First-principles data

Q: What does r²SCAN+U give for U₂CoO₆ [#15] (remark: the magnetic order is undecided)?
A: The magnetic moment per atom is 0.56 μ_B/atom.

Q: What does r²SCAN give for V₂NaO₅F [#24]?
A: The density ρ is 3.00 g/cm3, the decomposition energy (negative if stable) is 183 meV/atom and the energy of cohesion is 5.26 eV per atom.